Ag2GeS3 (space group Imm2) by mBEEF (remark: doubtful: it includes the strain energy of another functional's geometry) -> ΔEf -0.26 eV atom⁻¹; vs experimental value: Ag2GeS3 (Cmc21): formation enthalpy = -198 kJ/mol (298 K, EMF)
Al4Ga6ScYN12 (space group C2) by r2SCAN -> ΔEf -1.11 eV atom⁻¹